Simulation summary

tantalum cobalt silicide (TaCo4Si5) (P4/mmm), in the TaCo4Al5 lattice
functional: DFT-r2SCAN
average nearest-neighbor distance ⟨d_NN⟩: 2.490 angstrom
Si-site bond distance averaged over the first neighbor shell: 2.455 angstrom

Hf-Ir compound HfIr (P4/mmm), in the NbIr lattice
functional: DFT-r2SCAN
average nearest-neighbor distance ⟨d_NN⟩: 2.800 angstrom
mean bond length between the Hf site and its 12 nearest neighbours: 2.821 angstrom

Nb2WSi3C6 (P3m1), +6.75% shear deformation between [11-20] and [0001]
functional: DFT-r2SCAN
average nearest-neighbor distance ⟨d_NN⟩: 1.940 angstrom
distance from carbon to the closest atom in its first coordination shell: 1.893 angstrom
maximum first-shell C–neighbour separation r_max: 2.170 angstrom

honeycomb layered Na3SbCo2O6, collinear up-up-down state
functional: DFT-PBEsol
average nearest-neighbor distance ⟨d_NN⟩: 2.114 angstrom

SC16 GaAs (Pa-3), +2% uniaxial strain along [110], other dimensions held
functional: DFT-r2SCAN
average nearest-neighbor distance ⟨d_NN⟩: 2.420 angstrom
distance from arsenic to the closest atom in its first coordination shell: 2.416 angstrom
maximum first-shell As–neighbour separation r_max: 2.549 angstrom

Mn-Cr compound Mn8Cr (I4/mmm), in the V8Cr lattice
functional: DFT-PBEsol
remark: doubtful
average nearest-neighbor distance ⟨d_NN⟩: 2.516 angstrom
Mn-site bond distance averaged over the first neighbor shell: 2.656 angstrom

Y-Ru-Hg compound YRu2Hg3 (P6/mmm), in the YRu2Zn3 lattice
functional: DFT-r2SCAN
average nearest-neighbor distance ⟨d_NN⟩: 2.654 angstrom
mean bond length between the Hg site and its 8 nearest neighbours: 2.590 angstrom

CsLaGe2O6 (P4/mmm), in the CsLaSn2O6 lattice
functional: DFT-r2SCAN
average nearest-neighbor distance ⟨d_NN⟩: 2.210 angstrom
mean bond length between the Ge site and its 6 nearest neighbours: 2.074 angstrom

Fe-Pt compound Fe2Pt7 (P-31m), +1.5% [0001] uniaxial strain, lateral dimensions fixed
functional: DFT-PBEsol
average nearest-neighbor distance ⟨d_NN⟩: 2.689 angstrom
distance from iron to the closest atom in its first coordination shell: 2.686 angstrom
maximum first-shell Fe–neighbour separation r_max: 2.740 angstrom

nickel manganese antimonide (Ni2MnSb) (Fm-3m), in the Ni2MnGa lattice
functional: DFT-PBEsol
average nearest-neighbor distance ⟨d_NN⟩: 2.474 angstrom
mean bond length between the Sb site and its 8 nearest neighbours: 2.474 angstrom

chromium manganese selenide (Cr3MnSe8) (R-3m), (0001) plane strained biaxially by -4.5%, remaining dimensions unchanged
functional: rev-vdW-DF2
average nearest-neighbor distance ⟨d_NN⟩: 2.438 angstrom
distance from selenium to the closest atom in its first coordination shell: 2.434 angstrom
maximum first-shell Se–neighbour separation r_max: 2.448 angstrom

cesium uranium titanium telluride (CsUTiTe5) (Pmma), (001) plane strained biaxially by +2.4%, remaining dimensions unchanged
functional: DFT-PBEsol
average nearest-neighbor distance ⟨d_NN⟩: 3.035 angstrom
distance from titanium to the closest atom in its first coordination shell: 2.778 angstrom
maximum first-shell Ti–neighbour separation r_max: 3.106 angstrom

KNa2AsO4 (I222), in the KAg2AsO4 lattice
functional: DFT-PBEsol
average nearest-neighbor distance ⟨d_NN⟩: 2.017 angstrom
mean bond length between the Na site and its 4 nearest neighbours: 2.318 angstrom

Hf-Nb-Mo compound HfNb2Mo (Immm), in the TiNb2Mo lattice
functional: DFT-r2SCAN
average nearest-neighbor distance ⟨d_NN⟩: 2.720 angstrom
mean bond length between the Hf site and its 14 nearest neighbours: 3.000 angstrom

Ti-Li-Au compound TiLiAu (I4mm), in the TiPdAu lattice
functional: DFT-PBEsol
average nearest-neighbor distance ⟨d_NN⟩: 2.713 angstrom
mean bond length between the Li site and its 10 nearest neighbours: 2.763 angstrom

h-boron nitride (P6_3/mmc), (0001) plane strained biaxially by -4.5%, remaining dimensions unchanged
functional: r2SCAN+rVV10
average nearest-neighbor distance ⟨d_NN⟩: 1.379 angstrom
distance from boron to the closest atom in its first coordination shell: 1.379 angstrom
maximum first-shell B–neighbour separation r_max: 1.379 angstrom

strontium cadmium arsenide (SrCd2As2) (P-3m1), +1.6% [0001] uniaxial strain, lateral dimensions fixed
functional: DFT-r2SCAN
average nearest-neighbor distance ⟨d_NN⟩: 2.829 angstrom
distance from strontium to the closest atom in its first coordination shell: 3.217 angstrom
maximum first-shell Sr–neighbour separation r_max: 3.217 angstrom

In5GaAs3Sb3 (Pmm2), (100) plane strained biaxially by +1.5%, remaining dimensions unchanged
functional: DFT-r2SCAN
average nearest-neighbor distance ⟨d_NN⟩: 2.710 angstrom
distance from arsenic to the closest atom in its first coordination shell: 2.583 angstrom
maximum first-shell As–neighbour separation r_max: 2.707 angstrom

Ag-Cu-Sn compound Ag9Cu3Sn4 (Pm), (010) plane strained biaxially by -4.5%, remaining dimensions unchanged
functional: DFT-r2SCAN
average nearest-neighbor distance ⟨d_NN⟩: 2.738 angstrom
distance from silver to the closest atom in its first coordination shell: 2.673 angstrom
maximum first-shell Ag–neighbour separation r_max: 3.020 angstrom

Mn-Ni compound MnNi2 (P2_1/m), +3% [100] uniaxial strain, lateral dimensions fixed
functional: DFT-PBEsol
average nearest-neighbor distance ⟨d_NN⟩: 2.466 angstrom
distance from nickel to the closest atom in its first coordination shell: 2.450 angstrom
maximum first-shell Ni–neighbour separation r_max: 2.555 angstrom

Al4NP2Sb (Amm2), +1.5% shear deformation between [010] and [001]
functional: DFT-r2SCAN
average nearest-neighbor distance ⟨d_NN⟩: 2.177 angstrom
distance from nitrogen to the closest atom in its first coordination shell: 1.965 angstrom
maximum first-shell N–neighbour separation r_max: 2.176 angstrom

Pd-Ag-Cu-Sn compound Pd5Ag2Cu2Sn3 (Imm2), +2.4% [001] uniaxial strain, lateral dimensions fixed
functional: DFT-r2SCAN
average nearest-neighbor distance ⟨d_NN⟩: 2.731 angstrom
distance from silver to the closest atom in its first coordination shell: 2.751 angstrom
maximum first-shell Ag–neighbour separation r_max: 3.267 angstrom

ZnGaNO (Pca2_1), +3% [100] uniaxial strain, lateral dimensions fixed
functional: DFT-r2SCAN
average nearest-neighbor distance ⟨d_NN⟩: 1.954 angstrom
distance from gallium to the closest atom in its first coordination shell: 1.935 angstrom
maximum first-shell Ga–neighbour separation r_max: 1.951 angstrom

cadmium mercury zinc telluride (CdHg2ZnTe4) (R3m), in the PbHg2ZnTe4 lattice
functional: DFT-r2SCAN
average nearest-neighbor distance ⟨d_NN⟩: 3.016 angstrom
mean bond length between the Cd site and its 6 nearest neighbours: 3.072 angstrom

A15 Cr3Rh (Pm-3n), +3% shear deformation between [110] and [001]
functional: DFT-r2SCAN
average nearest-neighbor distance ⟨d_NN⟩: 2.360 angstrom
distance from rhodium to the closest atom in its first coordination shell: 2.556 angstrom
maximum first-shell Rh–neighbour separation r_max: 2.580 angstrom

Sr-Ir-Rh-Zn compound Sr2IrRhZn4 (Amm2), +1.12% shear deformation between [001] and [100]
functional: DFT-r2SCAN
average nearest-neighbor distance ⟨d_NN⟩: 2.680 angstrom
distance from iridium to the closest atom in its first coordination shell: 2.544 angstrom
maximum first-shell Ir–neighbour separation r_max: 2.556 angstrom

beryllium cadmium telluride (BeCd3Te4) (I-42m), +3.38% shear deformation between [100] and [001]
functional: DFT-HSE06
average nearest-neighbor distance ⟨d_NN⟩: 2.600 angstrom
distance from cadmium to the closest atom in its first coordination shell: 2.818 angstrom
maximum first-shell Cd–neighbour separation r_max: 2.865 angstrom

yttrium indium aluminum nitride (YIn2AlN4) (C2/m), in the YSc2AlN4 lattice
functional: DFT-r2SCAN
average nearest-neighbor distance ⟨d_NN⟩: 2.189 angstrom
mean bond length between the In site and its 6 nearest neighbours: 2.304 angstrom

stannite-type CZGS, +4.5% shear deformation between [001] and [100]
functional: DFT-r2SCAN
average nearest-neighbor distance ⟨d_NN⟩: 2.270 angstrom
distance from germanium to the closest atom in its first coordination shell: 2.246 angstrom
maximum first-shell Ge–neighbour separation r_max: 2.265 angstrom

Co4GeSi (P4/mmm), on the lattice of Pt4GeSi
functional: DFT-r2SCAN
average nearest-neighbor distance ⟨d_NN⟩: 2.475 angstrom
mean bond length between the Co site and its 4 nearest neighbours: 2.507 angstrom

Ti4Ni4GeSi3 (Pm), +1% [100] uniaxial strain, lateral dimensions fixed
functional: DFT-PBEsol
average nearest-neighbor distance ⟨d_NN⟩: 2.392 angstrom
distance from titanium to the closest atom in its first coordination shell: 2.571 angstrom
maximum first-shell Ti–neighbour separation r_max: 3.269 angstrom

Y-Au-Al compound YAu5Al2 (I4/mmm), in the YPd5Al2 lattice
functional: DFT-r2SCAN
average nearest-neighbor distance ⟨d_NN⟩: 2.679 angstrom
Au-site bond distance averaged over the first neighbor shell: 2.868 angstrom